## Hf2CN in R-3m
time-dependent r2SCAN results
energy of the dominant peak in the electron energy-loss spectrum from time-dependent DFT: 22.7 eV

## CuAlOTe in P4/nmm
time-dependent r2SCAN results
energy of the dominant peak in the electron energy-loss spectrum from time-dependent DFT: 19.4 eV

## Pu4C2Cl5 in Immm
time-dependent r2SCAN results
energy of the dominant peak in the electron energy-loss spectrum from time-dependent DFT: 29.6 eV

## FeNi4 in I4/m
time-dependent r2SCAN results
energy of the dominant peak in the electron energy-loss spectrum from time-dependent DFT: 29.1 eV